amorphous indium zinc oxide with an atomic In:Zn ratio of 1:3, Zn atom (bonded to 4 O; 3.49 Å from the defect) at interstitial H (charge -1; as a hydroxyl; nearest metals In at 2.4 Å, Zn at 2.5 Å, Zn at 2.6 Å, Zn at 2.8 Å and Zn at 2.9 Å) | LAK on r²SCAN geometries (remark: such values missed their lab check; a learned potential made the glass; it may ionize in a larger cell; metals trap two of the electrons, and in HSE06 such forms are almost never as stable as charge +1; includes a lasting rearrangement of the glass) | quadrupole coupling C_Q of ⁶⁷Zn 19.0 MHz